First-principles data

Q: What does PBEsol ΔSCF on r²SCAN+rVV10 geometries give for a surface Hf atom (bonded to 6 O, and to O of the adsorbate; 3.1 Å below the adsorbate-free surface's top heavy atom) beside the adsorbed product of the step O-HfCl3* + H2O → O-HfCl2(OH)* + HCl (earlier: HfCl4 binds at O-H and loses Cl as HCl) on amorphous HfO$_2$ with a surface OH density of 6.7 nm⁻² (surface coverage 0.84 nm⁻²) (remark: its lab check passed, but had no case like this; one small patch, and a learned potential made the glass; the product may have lower forms; less sure for a transition metal in a compound)?
A: The XPS chemical shift of Hf 4f7/2 from the substrate component is 0.55 eV.